Simulation summary

formula; symmetry; theory; E_mix (ref. Co5NiAl6 and Cu5NiAl6, both P2/m) [meV per atom]
CoCu4NiAl6; P2/m; r²SCAN; -21.93